compound & symmetry & system & method & density of states N(E) averaged over approximately E$_{F}$ ± 0.4 eV [states/eV per atom] \\
\hline
CuFeGe$_{4}$ & Fmmm & - & PBEsol & 0.383 \\
ZrTa2NbN4 & P-6m2 & neutral H interstitial, 32-atom cell & r²SCAN+D3(BJ)-ATM & 0.230 \\
Ge$_{3}$Mo$_{2}$Si$_{3}$W & Cm & neutral missing Ge atom (v$_{Ge}$) (next to 3 Mo, 5 Si and 2 W), supercell of 27 atoms & HSE06 & 0.319 \\
MgY3C & Pm-3m & - & OFR2 & 0.981 \\